Computed values

Formula; Symmetry; Method; Calculated E_gap [eV]
cubic VMo3Co4Si4; P-43m; AM05; 0.00